Simulation summary

* Al2Ca (space group Fd-3m), ideal stoichiometry: PBEsol + transition-state theory with r2SCAN vibrations (remark: the same calculation in r2SCAN missed its lab check on diffusion in compounds; a lower path may exist) Ea of the net-transport (non-tracer) diffusivity of Ca at 300 °C 2.34 eV, log₁₀ of the Ca diffusivity for net mass transport (not the tracer diffusivity) in cm²/s at 100 °C -33.4, log₁₀ of the Ca diffusivity for net mass transport (not the tracer diffusivity) in cm²/s at 300 °C -22.4, log₁₀ of the Ca diffusivity for net mass transport (not the tracer diffusivity) in cm²/s at 400 °C -19.4